Calculated properties

| compound | space group | functional | result |
|---|---|---|---|
| SrCaCrNbO6 | Pc | r2SCAN+U | energy of formation -3.12 eV per atom |
| BiGaSn2 | I-42d | r²SCAN | density 6.33 g/cm³; energy above competing phases 50 meV/atom; cohesive energy 2.87 eV/atom; states at Fermi level 0.09 per eV per atom |